At the DFT-r2SCAN level, tetragonal V2OS2 (I4/mmm) shows a net magnetic moment μ of 0.00 μB per atom.
According to DFT-r2SCAN, orthorhombic KAgBi2Se4 (Imma) has a net magnetic moment μ of 0.00 μB per atom.
At the r2SCAN+U level, triclinic Li2Ni3Al2O8 (P1) (remark: the magnetic order is undecided) shows a net magnetic moment μ of 0.13 μB per atom.
According to DFT-PBE, defect pyrochlore NaSbO3 has a net magnetic moment μ of 0.00 μB per atom.